Simulation summary

the homogeneous gas reaction AlCl3 + CH3 → AlCl2 + CH3Cl (abstraction route) was studied in PBE0-D3(BJ)//ωB97X-D3(BJ), where its molar reaction enthalpy ΔrH at T = 298 K equals 119.8 kJ mol⁻¹. Within r²SCAN-D4//ωB97X-D3(BJ), the gas-phase oxidative addition Rh(CH2CHCH2)(CO)2 + H2 → RhH2(CH2CHCH2)(CO)2 (remark: the same calculation in ωB97M-V missed its lab check on transition metals' reaction enthalpies; a species has a lower, rearranged form) is found to have a molar reaction enthalpy ΔrH at T = 298 K of 24.0 kJ mol⁻¹. Within ωB97M(2)//PBE0-D3(BJ), the gas-phase reaction Rh(thd)(C2H4)2 + H2 → RhH(C2H4)2 + Hthd (thd: 2,2,6,6-tetramethyl-3,5-heptanedionato) (remark: not checked against measurements) is found to have a ΔH(298 K) of reaction of 149.8 kJ mol⁻¹. Within ωB97M-V//PBE0-D3(BJ), the gas-phase reaction BCl2(OiPr) → BCl2(OH) + propene (remark: not checked against measurements) is found to have a ΔH(298 K) of reaction of 69.6 kJ mol⁻¹, a ΔrG (298 K, 1 bar) of 18 kJ mol⁻¹, a ΔrG (500 K, 1 bar) of -19 kJ mol⁻¹ and a ΔrG (700 K, 1 bar) of -55 kJ mol⁻¹.